monoclinic Gd₇Ni₈SbO₁₆ in C2/m by HSE06 => volumetric mass density 6.28 g/cm^3, formation energy with respect to competing phases 220 meV/atom
triclinic CuAl₇Ti₈N₁₆ in P1̄ by r²SCAN => volumetric mass density 4.94 g/cm^3, formation energy with respect to competing phases 243 meV/atom, crystal binding energy relative to isolated atoms 5.94 eV/atom, DOS at E_F 0.23 per eV per atom
orthorhombic Ba₂TmGaSe₅ in Cmc2₁ by r²SCAN+rVV10 => volumetric mass density 5.84 g/cm^3, formation energy with respect to competing phases 7 meV/atom
hexagonal TbBr₃ in P6₃/mmc by r²SCAN+rVV10 => volumetric mass density 4.40 g/cm^3, formation energy with respect to competing phases 106 meV/atom [lab value: TbBr3 (FeCl3 type, R-3): density = 4.67 g/cm³]
Sr23PbHf4O32 in Cmmm by r²SCAN0 => volumetric mass density 5.56 g/cm^3, formation energy with respect to competing phases 33 meV/atom
tetragonal Tl₂CdSnTe₄ in I4̄2m by r²SCAN+rVV10 => volumetric mass density 7.31 g/cm^3, formation energy with respect to competing phases -17 meV/atom, crystal binding energy relative to isolated atoms 2.82 eV/atom
Fe3PdAs8 in P2/m by r²SCAN => volumetric mass density 7.50 g/cm^3, formation energy with respect to competing phases 8 meV/atom, crystal binding energy relative to isolated atoms 3.60 eV/atom, DOS at E_F 0.22 per eV per atom
orthorhombic Bi₂Fe₄O₉ in Pbam by r²SCAN+rVV10 => volumetric mass density 6.52 g/cm^3, formation energy with respect to competing phases 16 meV/atom, crystal binding energy relative to isolated atoms 4.95 eV/atom [lab value: density = 6.51 g/cm³ (orthorhombic, ceramic)]
orthorhombic NbCu in Cmcm by r²SCAN+rVV10 => volumetric mass density 8.85 g/cm^3, formation energy with respect to competing phases 80 meV/atom, crystal binding energy relative to isolated atoms 5.39 eV/atom, DOS at E_F 0.62 per eV per atom
Ag2GeS3 in Cc by r²SCAN+rVV10 => volumetric mass density 5.06 g/cm^3, formation energy with respect to competing phases -6 meV/atom, crystal binding energy relative to isolated atoms 3.55 eV/atom [lab value: Ag2GeS3 (orthorhombic, Cmc21): density = 4.828 g/cm³ (calculated from lattice parameters, X-ray)]
triclinic Ra₂Sb₂O₇ in P1̄ by r²SCAN => volumetric mass density 6.42 g/cm^3, formation energy with respect to competing phases 162 meV/atom, crystal binding energy relative to isolated atoms 4.58 eV/atom
rhombohedral Sr₅Al₉ in R3̄m by r²SCAN => volumetric mass density 3.20 g/cm^3, formation energy with respect to competing phases 0 meV/atom, crystal binding energy relative to isolated atoms 3.25 eV/atom, DOS at E_F 0.41 per eV per atom